pristine Ta(110), C atom (in C4F2; bonded to 2 C, and to 3 Ta of the surface) of reacted hexafluorobutadiene (split into 4 × F (on Ta) and C4F2 (on Ta)), areal coverage of 0.81 per square nanometer by PBEsol ΔSCF on r2SCAN+rVV10 geometries (remark: not checked against measurements; other products may be lower) -> core-level C 1s binding-energy shift (relative to C bonded to 2 C and F in gaseous C4F6, after adding the adsorbate-free surface's work function) -5.23 eV
bare Rh(111), C atom (in a molecule with no bond to the surface; bonded to 2 H, C and Ga; one of 3 alike) of intact adsorbed GaEt3, coverage 1.01 per nm² by PBEsol ΔSCF on r2SCAN+rVV10 geometries (remark: not checked against measurements; at best metastable, as a reacted form is lower; a charge-transfer final state, so the main line may lie higher) -> core-level C 1s binding-energy shift (relative to C bonded to 2 H, C and Ga in gaseous GaEt3, after adding the adsorbate-free surface's work function) -0.73 eV
α-cristobalite SiO2 (101) with a trimethylsiloxy grafting density of 2.4 nm⁻² and a surface OH density of 2.4 nm⁻², C atom (in a molecule with no bond to the surface; bonded to 2 O and C) of intact adsorbed CF3COOH, areal coverage of 0.61 per square nanometer by HSE06 ΔSCF on r2SCAN+rVV10 geometries (remark: not checked against measurements; one of several forms of this termination; at best metastable, as a reacted form is lower; less sure, as electrons probably drifted into a level that the hole pulls down) -> C 1s BE shift (reference: C attached to C and 2 O in CF3COOH vapor) -1.43 eV
structurally distorted (100)-oriented cubic TaN with a bare surface, C atom (bonded to O and 2 C, and to Ta of the surface) of intact adsorbed acetone, areal coverage of 0.65 per square nanometer by PBEsol ΔSCF on r2SCAN+rVV10 geometries (remark: not checked against measurements; the thin slab distorts; the surface is metastable, as it has a lower form; the slab is probably too thin, so it may be 0.4 eV off) -> core-level C 1s binding-energy shift (relative to C bonded to O and 2 C in gaseous acetone, after adding the adsorbate-free surface's work function) -5.10 eV
clean InP(110), C atom (bonded to O and 2 C) of intact adsorbed hexafluoroacetylacetone (enol), areal coverage of 0.68 per square nanometer by HSE06 ΔSCF on r2SCAN+rVV10 geometries (remark: not checked against measurements) -> C 1s core-level shift vs. gas-phase hexafluoroacetylacetone (reference C bonded to O and 2 C, 1.23, 1.43 and 1.54 Å from its non-H neighbours) -3.57 eV
amorphous InGaZnO4 with 6.9 OH groups/nm², C atom (in C6H19N3OTa; bonded to 3 H and N; one of 6 alike) of the adsorbed product of the step O-Ta(NMe2)4* + H2O → O-Ta(NMe2)3(OH)* + HNMe2 (earlier: Ta(NMe2)5 binds at O-H and loses NMe2 as HNMe2), areal coverage of 0.86 per square nanometer by PBEsol ΔSCF on r2SCAN+rVV10 geometries (remark: not checked against measurements; one small patch, and a learned potential made the glass; the surface is metastable, as it has a lower form; the product may have lower forms) -> shift of the C 1s binding energy relative to C bonded to 3 H and N in gaseous Ta(NMe2)5 -0.57 eV
SiO2 on the polar faces of 4H-SiC (model 2), C atom (bonded to 1 C at 1.68 Å and 4 Si at 1.79 to 1.92 Å; 2.0 Å from the defect's centre; 1.5 Å into the 4H-SiC from the interface at the Si face (0001) of 4H-SiC) at a C dangling bond (backed by three Si, a C adatom over a second-layer C) with added H (charge +2; 0.5 Å into the amorphous SiO2 from the interface at the Si face (0001) of 4H-SiC) in a stack by r2SCAN ΔSCF on HSE06 geometries (remark: atoms' shifts narrowly missed their lab check; one small model of the interface; the defect has rebonded away from its first site) -> C 1s BE shift (reference: mean peak position inside defect-free 4H-SiC) 2.08 eV
clean Ge(100)-p(2×2) with buckled dimers, C atom (bonded to 3 H and C) of intact adsorbed EtCOOH, areal coverage of 0.78 per square nanometer by r2SCAN ΔSCF on r2SCAN+rVV10 geometries (remark: not checked against measurements) -> C 1s BE shift relative to the free EtCOOH molecule (C bonded to 3 H and C) -0.74 eV, initial-state part of the C 1s shift (relative to C bonded to 3 H and C in gaseous EtCOOH) 0.80 eV, final-state (screening) part of the C 1s shift (relative to C bonded to 3 H and C in gaseous EtCOOH) -1.54 eV
bare Ru(0001), C atom (bonded to H, 2 C and Zr, and to Ru of the surface) of intact adsorbed ZrCp(NMe2)3, coverage 0.99 per nm² by r2SCAN ΔSCF on r2SCAN+rVV10 geometries (remark: not checked against measurements; partly dissociated, with a bond stretched by over 18%) -> core-level C 1s binding-energy shift (relative to C bonded to H, 2 C and Zr in gaseous ZrCp(NMe2)3, after adding the adsorbate-free surface's work function) -0.31 eV, initial-state part of the C 1s shift (relative to C bonded to H, 2 C and Zr in gaseous ZrCp(NMe2)3, after adding the adsorbate-free surface's work function) 2.16 eV, final-state (screening) part of the C 1s shift (relative to C bonded to H, 2 C and Zr in gaseous ZrCp(NMe2)3, after adding the adsorbate-free surface's work function) -2.47 eV
clean (-111) face of ZrO2 in the monoclinic phase, C atom (bonded to H and 2 C; one of 4 alike) of intact adsorbed benzotriazole, areal coverage of 0.75 per square nanometer by HSE06 ΔSCF on r2SCAN+rVV10 geometries (remark: not checked against measurements) -> core-level C 1s binding-energy shift (relative to C bonded to H and 2 C in gaseous benzotriazole, a mean over 4 such atoms) 0.26 eV
bare (0001) β-Si3N4, C atom (in C2H5; bonded to 3 H and C; one of 2 alike) of reacted GaEt3 (split into C2H5Ga (on N) and 2 × C2H5 (on Si)), areal coverage of 0.67 per square nanometer by PBEsol ΔSCF on r2SCAN+rVV10 geometries (remark: not checked against measurements; the surface is metastable, as it has a lower form; other products may be lower) -> C 1s chemical shift ΔE_b against C with 3 H and one C as neighbours in triethylgallium vapour -0.19 eV
pristine Mo(110), C atom (bonded to H and 2 C, and to 2 Mo of the surface; C-C 1.48 to 1.52 Å, C-surface Mo 2.24 to 2.61 Å) of intact adsorbed CoCp2, areal coverage of 0.89 per square nanometer by PBEsol ΔSCF on r2SCAN+rVV10 geometries (remark: not checked against measurements; partly dissociated, with a bond stretched by over 18%) -> work-function-corrected C 1s binding energy shift vs. C with 4 bonded H neighbours in CH4 vapour (Φ of the adsorbate-free surface added) -1.87 eV
C (space group Fd-3m), Pt on C's site, charge 0, atom: C with 3 C at 1.43 to 1.53 Å and 1 Pt at 1.84 Å, 1.8 Å from the defect by PBEsol ΔSCF on r2SCAN geometries (remark: such values missed their lab check; the ground state's spin is unsure; one k-point can split like atoms by about 0.3 eV) -> ΔBE(C 1s) vs. defect-free bulk -1.91 eV
bare AlN(10-10), C atom (in C12H10Co2O6; bonded to H, 2 C and 2 Co) of reacted dicobalt hexacarbonyl tert-butylacetylene (rearranged), coverage 0.59 per nm² by r2SCAN ΔSCF on r2SCAN+rVV10 geometries (remark: not checked against measurements; other products may be lower; less sure, as electrons probably drifted into a level that the hole pulls down) -> core-level C 1s binding-energy shift (relative to C bonded to H, C and 2 Co in gaseous CCTBA) 0.12 eV, final-state (screening) part of the C 1s shift (relative to C bonded to H, C and 2 Co in gaseous CCTBA) -0.80 eV
pristine Co(0001), C atom (bonded to O and Co, and to 3 Co of the surface; one of 2 alike) of intact adsorbed CoCp(CO)2, areal coverage of 1.19 per square nanometer by RPBE ΔSCF on r2SCAN+rVV10 geometries (remark: not checked against measurements) -> C 1s binding energy plus the adsorbate-free surface's work function, minus the 1s binding energy of C bonded to O and Co in gas-phase CoCp(CO)2 -2.38 eV
hydroxylated β-Ga2O3(010), with 5.8 terminal OH and 5.8 bridging OH per nm², C atom (bonded to 3 H and O) of intact adsorbed MeOH, coverage 0.73 per nm² by HSE06 ΔSCF on r2SCAN+rVV10 geometries (remark: not checked against measurements) -> C 1s BE shift referenced to C with 3 H and one O as bonded neighbours in methanol vapour -0.52 eV